Measurements on Ba0.5Sr0.5TiO3 (alloy, Pm-3m) find an optical gap of 3.05 eV (film, spin-coated at 5500 rpm on Si(100), annealed 850 C, reflectance Tauc plot). BST 50/50 (BaSrTi2O6) in No. 123 was studied in optB88-vdW, where its calculated band gap equals 1.79 eV.
Within r2SCAN, GaLi2Mn3O8 in No. 13 is found to have a largest spin moment on one atom of 3.770 μB.
Hf2SSe3 in P-3m1 (P-3m1 order with 25% unlike pairs) was studied in r2SCAN (remark: doubtful: it includes the strain energy of another functional's geometry), where its energy relative to the P3m1 order equals 0.003 meV/atom.
Within WC, Al3GaS6 in No. 146 (+1.5% strain applied along the [0001] axis) is found to have an energy relative to the unstrained cell of 1.790 meV/atom and a uniaxial stress, positive in tension of 2.174 GPa.
Ca3LaTa3O12 in R3m was studied in SevenNet-0 (machine-learned potential), where its energy of formation equals -3.07 eV/atom.
Within LDA, InB3N2As2 in Imm2 is found to have a volume of 14.8 Å³/atom.
Mo2Si3Zr3 in No. 193 was studied in revTPSS, where its energy of formation equals -0.82 eV/atom.
Within r2SCAN, AlMo2W in No. 10 ((100)-plane biaxial strain: -0.8%) is found to have a lattice constant a of 2.725 Å, a lattice constant b of 4.363 Å, a lattice constant c of 5.271 Å, a density of 10.88 g/cm³, a mean distance to the nearest neighbour of 2.660 Å and a shortest distance from W to its first shell of neighbours of 2.689 Å.
In the lab, unstrained TiO2 (rutile, P42/mnm) shows a = 4.593, c = 2.961 Å and a density of 4.23 g/cm³. rutile titanium(IV) oxide in No. 136 ((001)-plane biaxial strain: +1.5%) was studied in PBEsol, where its lattice constant a equals 4.660 Å, its lattice constant c equals 2.912 Å, its density equals 4.194 g/cm³, its mean distance to the nearest neighbour equals 1.941 Å, its shortest distance from Ti to its first shell of neighbours equals 1.941 Å and its longest distance from Ti to its first shell of neighbours equals 2.012 Å.
CaSrTi2O6 in P4mm was studied in PBE, where its lattice constant a equals 3.893 Å, its lattice constant c equals 8.040 Å, its density equals 4.354 g/cm³, its mean distance to the nearest neighbour equals 2.031 Å, its shortest distance from Sr to its first shell of neighbours equals 2.637 Å and its longest distance from Sr to its first shell of neighbours equals 3.031 Å.
Fe4Pt in I4/mmm was studied in PET-OMat-S (machine-learned potential), where its bulk modulus equals 169 GPa.
In4ScAl3N8 in Cm was studied in PET-MAD-S 1.6 (machine-learned potential), where its bulk modulus equals 163 GPa.
SnGe4STe4 in R3m was studied in PBE, where its mean electron mass equals 0.23 m_e.
Within r2SCAN, MgO4SiZn in No. 12 is found to have a mean electron mass of 0.38 m_e.
Within PBE, LiMg in No. 123 is found to have a density of 1.280 g/cm³, a mean distance to the nearest neighbour of 2.976 Å, a lattice constant a of 3.391 Å, a lattice constant c of 3.525 Å and a mean distance from the Mg site to its 12 nearest neighbours of 3.115 Å.
Within PBEsol, LaMg2O6Sb in No. 148 (remark: doubtful) is found to have a lattice constant c of 14.38 Å.